First-principles data

formula  case  method  minimum O–Ga interatomic distance in charge state +1 [angstrom]  O off-site displacement, q = +1 [angstrom]  minimum O–Ga interatomic distance in charge state 0 [angstrom]  O off-site displacement, q = 0 [angstrom]  minimum O–Ga interatomic distance in charge state -1 [angstrom]  O off-site displacement, q = -1 [angstrom]
zinc-blende GaP  O_P  HSE06  2.03  0.37  2.11  0.07  2.07  0.11